Computed values

| crystal | symmetry | method | remark | formation energy from the elements [eV per atom] |
|---|---|---|---|---|
| rhombohedral SrSnTi<sub>2</sub>O<sub>6</sub> | R3 | HSE | - | -2.81 |
| ZrPt5Co2 | I4/mmm | r²SCAN | - | -0.58 |
| orthorhombic AlRhCu<sub>2</sub>Ni<sub>2</sub> | Imm2 | optB88-vdW | doubtful: it includes the strain energy of another functional's geometry | -0.10 |
| rhombohedral ordered CoPSe<sub>0.75</sub>S<sub>0.25</sub> | R3 | r²SCAN | - | -0.48 |
| rhombohedral SrGeF<sub>6</sub> | R-3m | LDA | doubtful: it includes the strain energy of another functional's geometry | -3.34 |
| orthorhombic Mn<sub>4</sub>GaSn | Cmmm | GGA-PBEsol | - | 0.04 |
| orthorhombic RbLiAuBr<sub>4</sub> | Pmmm | GGA-PBEsol | - | -1.05 |
| TaNb3Co2Si4 | Cm | HSE | - | -0.65 |